First-principles data

Zr$_2$P$_2$O [C2/m], ε$_{biax}$ = -3% in the (100) plane, all other strains zero; LDA; computed VBM–CBM gap 0.00 eV
Rb$_2$YScSe$_4$ [P2/m], uniaxially strained by +2.4% along [001], zero transverse strain; evGW@r2SCAN; computed VBM–CBM gap 3.84 eV
W$_2$RuPt [Pmmm]; r2SCAN; computed VBM–CBM gap 0.00 eV
SrCaPd2Ga2 [P-3m1]; HSE06; computed VBM–CBM gap 0.00 eV
Cd$_3$Zn$_3$S$_2$Te$_4$ [P3m1], [1-100]–[0001] shear strain: +2.25%; HSE06; computed VBM–CBM gap 0.91 eV
Hf$_2$ZrTe$_3$S$_2$Se [Cm]; r2SCAN+D3(BJ)-ATM; computed VBM–CBM gap 0.00 eV
BaAuIn$_3$ [I4mm], ε$_{biax}$ = +2% in the (110) plane, all other strains zero; MS2; computed VBM–CBM gap 0.00 eV
Hf3N4 [R-3m]; PBEsol; computed VBM–CBM gap 0.98 eV [experiment: Hf3N4 (cubic (c-Hf3N4), I-43d): band gap 1.8 eV]